{"compound": "post-reaction complex of the ligand exchange InF₃ + BCl₃ → InClF₂ + BCl₂F in the gas phase", "system": "total electron spin 0", "method": "PBE0-D3(BJ)//ωB97X-D3(BJ)", "remark": "not checked against measurements", "enthalpy at 298 K relative to the separated reactants [kJ/mol]": -188.9}
{"compound": "gas-phase adduct of BCl₂NH₂ with NH₃ preceding protonolysis to BCl(NH₂)₂ and HCl", "system": "total electron spin 0", "method": "r2SCAN-D4//ωB97X-D3(BJ)", "remark": "not checked against measurements", "enthalpy at 298 K relative to the separated reactants [kJ/mol]": -34.5}
{"compound": "reactant complex of the gas-phase abstraction Pt(MeCp)(CH3)3 + Br → Pt(cyclo[C(CH2)CHCHCHCH])(CH3)3 + HBr", "system": "doublet state", "method": "r2SCAN-D4//ωB97X-D3(BJ)", "remark": "not checked against measurements", "enthalpy at 298 K relative to the separated reactants [kJ/mol]": -101.4}
{"compound": "reactant-side complex (gas-phase oxidative addition, NiCl₂ + CH₃CH₂I → Ni(C₂H₅)Cl₂I)", "system": "spin triplet", "method": "r2SCAN-D4//ωB97X-D3(BJ)", "remark": "not checked against measurements", "enthalpy at 298 K relative to the separated reactants [kJ/mol]": -71.6}
{"compound": "gas-phase adduct of Ga(CH₃)(OH)₂ with H₂O preceding protonolysis to Ga(OH)₃ and CH₄", "system": "total electron spin 0", "method": "PW6B95-D3(BJ)//ωB97X-D3(BJ)", "remark": "not checked against measurements", "enthalpy at 298 K relative to the separated reactants [kJ/mol]": -46.3}
{"compound": "the reactant complex of the gas-phase oxidative addition Rh(MeCp) + PH3 → RhH(MeCp)(PH2)", "system": "triplet", "method": "PW6B95-D3(BJ)//ωB97X-D3(BJ)", "remark": "not checked against measurements", "enthalpy at 298 K relative to the separated reactants [kJ/mol]": -147.5}
{"compound": "exit-channel complex of the gas-phase Ti(CH₃)Cl₃ + SiH₃ → Ti(CH₃)Cl₂ + SiH₃Cl abstraction", "system": "doublet state", "method": "PBE0-D3(BJ)//ωB97X-D3(BJ)", "remark": "not checked against measurements", "enthalpy at 298 K relative to the separated reactants [kJ/mol]": -83.8}
{"compound": "the reactant complex of the gas-phase protolysis WO(NH2)Cl3 + NH3 → WO(NH2)2Cl2 + HCl", "system": "singlet", "method": "PW6B95-D3(BJ)//ωB97X-D3(BJ)", "remark": "not checked against measurements", "enthalpy at 298 K relative to the separated reactants [kJ/mol]": -95.8}
{"compound": "gas-phase adduct of MoCl₄ with PH₃ preceding protonolysis to Mo(PH₂)Cl₃ and HCl", "system": "spin triplet", "method": "PBE0-D3(BJ)//ωB97X-D3(BJ)", "remark": "not checked against measurements", "enthalpy at 298 K relative to the separated reactants [kJ/mol]": -71.9}
{"compound": "entrance-channel complex for gas-phase formation of WO(SiHCl₂)Cl₃ from WOCl₄ and SiHCl by insertion", "system": "total electron spin 0", "method": "r2SCAN-D4//ωB97X-D3(BJ)", "remark": "not checked against measurements", "enthalpy at 298 K relative to the separated reactants [kJ/mol]": -76.9}
{"compound": "post-reaction complex of the ligand exchange BCl₂CH₃ + Al(CH₃)₃ → BCl(CH₃)₂ + Al(CH₃)₂Cl in the gas phase", "system": "total electron spin 0", "method": "ωB97M-V//ωB97X-D3(BJ)", "remark": "not checked against measurements", "enthalpy at 298 K relative to the separated reactants [kJ/mol]": -151.7}
{"compound": "reactant complex of the gas-phase silylation Ni(acac)2 + SiH2Cl2 → Ni(SiHCl2)(acac) + Hacac", "system": "triplet; Hacac: acetylacetone (enol), acac: acetylacetonate", "method": "PBE0-D3(BJ)//ωB97X-D3(BJ) (ωB97X-V for some structures)", "remark": "not checked against measurements; a ground state's spin is unsure", "enthalpy at 298 K relative to the separated reactants [kJ/mol]": -31.0}
{"compound": "post-reaction complex of the ligand exchange SiCl₂(CH₃)₂ + Al(CH₃)₃ → SiCl(CH₃)₃ + Al(CH₃)₂Cl in the gas phase", "system": "total electron spin 0", "method": "PBE0-D3(BJ)//ωB97X-D3(BJ)", "remark": "not checked against measurements", "enthalpy at 298 K relative to the separated reactants [kJ/mol]": -123.6}
{"compound": "product complex of the gas-phase protolysis TaCp(CO)4 + HI → TaI(CO)4 + CpH", "system": "total electron spin 0", "method": "PW6B95-D3(BJ)//ωB97X-D3(BJ)", "remark": "not checked against measurements", "enthalpy at 298 K relative to the separated reactants [kJ/mol]": -8.7}
{"compound": "gas-phase ligand-exchange intermediate (reactants CrO₂Cl₂ + AlH(CH₃)₂, products CrH(O)₂Cl + Al(CH₃)₂Cl)", "system": "singlet spin state, old bonds retained alongside the new", "method": "ωB97M-V//ωB97X-D3(BJ)", "remark": "not checked against measurements", "enthalpy at 298 K relative to the separated reactants [kJ/mol]": -105.1}
{"compound": "the product complex of the gas-phase protolysis MgCp2 + HCl → MgCpCl + CpH", "system": "singlet", "method": "ωB97M-V//ωB97X-D3(BJ)", "remark": "not checked against measurements", "enthalpy at 298 K relative to the separated reactants [kJ/mol]": -82.6}
{"compound": "reactant-side complex along the gas-phase abstraction path from Ta(CH₃)₃Cl₂ + CH₃ to Ta(CH₃)₃Cl + CH₃Cl", "system": "doublet state", "method": "ωB97M-V//ωB97X-D3(BJ)", "remark": "not checked against measurements; strong spin-orbit coupling is left out", "enthalpy at 298 K relative to the separated reactants [kJ/mol]": -1.9}
{"compound": "product-side complex in the gas-phase protolytic ligand exchange TiH₂I₂ + H₂ → TiH₃I + HI", "system": "total electron spin 0", "method": "PW6B95-D3(BJ)//ωB97X-D3(BJ)", "remark": "not checked against measurements", "enthalpy at 298 K relative to the separated reactants [kJ/mol]": 151.1}
{"compound": "gas-phase ligand-exchange intermediate (reactants HfI₄ + BCl₃, products HfClI₃ + BCl₂I)", "system": "singlet spin state, old bonds retained alongside the new", "method": "PW6B95-D3(BJ)//ωB97X-D3(BJ)", "remark": "not checked against measurements", "enthalpy at 298 K relative to the separated reactants [kJ/mol]": -8.3}
{"compound": "the reactant complex of the gas-phase oxidative addition RhCp + HBr → RhHCpBr", "system": "triplet", "method": "PW6B95-D3(BJ)//ωB97X-D3(BJ)", "remark": "not checked against measurements", "enthalpy at 298 K relative to the separated reactants [kJ/mol]": -56.9}
{"compound": "reactant complex of the gas-phase abstraction WH2Cp2 + Br → WHCp2 + HBr", "system": "doublet state", "method": "PW6B95-D3(BJ)//ωB97X-D3(BJ)", "remark": "not checked against measurements; strong spin-orbit coupling is left out", "enthalpy at 298 K relative to the separated reactants [kJ/mol]": -124.0}
{"compound": "an intermediate of the gas-phase ligand exchange Ru(dmpd)2 + AlCl3 → Ru(dmpd)Cl + Al(dmpd)Cl2", "system": "singlet, with both the old and the new bonds; dmpd: 2,4-dimethylpentadienyl", "method": "ωB97M-V//ωB97X-D3(BJ)", "remark": "not checked against measurements", "enthalpy at 298 K relative to the separated reactants [kJ/mol]": -67.9}
{"compound": "post-reaction complex of the ligand exchange PtHF₅ + AlH₃ → PtH₂F₄ + AlH₂F in the gas phase", "system": "spin triplet", "method": "ωB97M-V//ωB97X-D3(BJ)", "remark": "not checked against measurements; a species has a lower, rearranged form; strong spin-orbit coupling is left out", "enthalpy at 298 K relative to the separated reactants [kJ/mol]": -882.2}
{"compound": "an intermediate of the gas-phase ligand exchange Sc(acac)3 + AlH3 → ScH(acac)2 + AlH2(acac)", "system": "singlet, with both the old and the new bonds, off the path; acac: acetylacetonate", "method": "PW6B95-D3(BJ)//ωB97X-D3(BJ)", "remark": "not checked against measurements", "enthalpy at 298 K relative to the separated reactants [kJ/mol]": -120.6}